DFT results

rock-salt AlN doped with 41.7 at.% Y (cation basis), stress-free, Al28Y20N48 SQS supercell, one configuration by PBEsol (remark: the same calculation in r2SCAN+rVV10 missed its lab check) => energy relative to the wurtzite phase 167.1 meV per formula unit
Mg+Zr co-substituted AlN in the zinc blende structure (cation site fractions: Mg 12.5%, Zr 12.5%), stress-free, Al36Mg6Zr6N48 SQS supercell, one configuration by r²SCAN+rVV10 (remark: not checked against measurements) => energy relative to the wurtzite phase 56.1 meV per formula unit
zb-GaN:Hf with Hf on 18.8% of cation sites and compensating cation vacancies on 6.25%, stress-free, Ga36Hf9N48 SQS supercell, one configuration by r2SCAN (remark: not checked against measurements) => energy relative to the wurtzite phase 49.7 meV per formula unit
layered hexagonal (held flat) Al0.67Sc0.33N with Ca on 6.25% of the cation sites and compensating vacancies on 2.08% of the N sites, stress-free, one quasi-random Al29Sc16Ca3N47 cell by r²SCAN+rVV10 (remark: not checked against measurements) => energy relative to the wurtzite phase 64.2 meV per formula unit
zinc blende AlN doped with 4.17% Lu on the cation sites, stress-free, Al46Lu2N48 SQS supercell, one configuration by r²SCAN+rVV10 (remark: not checked against measurements) => energy relative to the wurtzite phase 54.2 meV per formula unit
zinc blende Al0.67Sc0.33N doped with 12.5% B on the cation sites, stress-free, Al26Sc16B6N48 SQS supercell, one configuration by r2SCAN (remark: not checked against measurements) => energy relative to the wurtzite phase 148.0 meV per formula unit
zb-GaN:Ge with Ge on 6.25% of cation sites and compensating cation vacancies on 2.08%, stress-free, Ga44Ge3N48 SQS supercell, one configuration by PBEsol (remark: not checked against measurements) => energy relative to the wurtzite phase 15.7 meV per formula unit
zinc blende AlN doped with 25% In on the cation sites, stress-free, Al36In12N48 SQS supercell, one configuration by PBEsol (remark: not checked against measurements) => energy relative to the wurtzite phase -17.9 meV per formula unit
zinc blende AlN with La on 25% of the cation sites, stress-free, one quasi-random Al36La12N48 cell by LDA (remark: not checked against measurements) => energy relative to the wurtzite phase 150.7 meV per formula unit
rock salt GaN with Zn on 8.33% of the cation sites and Hf on 8.33% of the cation sites, stress-free, one quasi-random Ga40Zn4Hf4N48 cell by r2SCAN (remark: the same calculation in r2SCAN+rVV10 missed its lab check) => energy relative to the wurtzite phase 745.6 meV per formula unit
GaN with 4.17% cation-site Er doping in the layered-hexagonal (h-BN-type) phase, layers held planar, stress-free, Ga46Er2N48 SQS supercell, one configuration by HSE06 on r²SCAN+rVV10 geometries (remark: not checked against measurements) => energy relative to the wurtzite phase 456.5 meV per formula unit
Al0.67Sc0.33N with 16.7% cation-site Ga doping in the layered-hexagonal (h-BN-type) phase, layers held planar, stress-free, Al24Sc16Ga8N48 SQS supercell, one configuration by r²SCAN+rVV10 (remark: not checked against measurements) => energy relative to the wurtzite phase 120.1 meV per formula unit
zinc blende AlN doped with 50% In on the cation sites, stress-free, Al24In24N48 SQS supercell, one configuration by HSE06 on r²SCAN+rVV10 geometries (remark: not checked against measurements) => energy relative to the wurtzite phase 20.0 meV per formula unit
layered hexagonal (held flat) GaN with Gd on 33.3% of the cation sites, stress-free, one quasi-random Ga32Gd16N48 cell by r²SCAN+rVV10 (remark: not checked against measurements) => energy relative to the wurtzite phase 277.8 meV per formula unit
planar-constrained layered hexagonal phase of AlN with scandium occupying entire c-axis columns at a cation fraction of 25%, fully relaxed Al36Sc12N48 supercell by LDA (remark: not checked against measurements) => energy relative to the wurtzite phase 91.0 meV per formula unit
rock-salt ZnO doped with 16.7 at.% Mg (cation basis), stress-free, Zn40Mg8O48 SQS supercell, one configuration by PBEsol (remark: the same calculation in r2SCAN+rVV10 missed its lab check) => energy relative to the wurtzite phase 149.3 meV per formula unit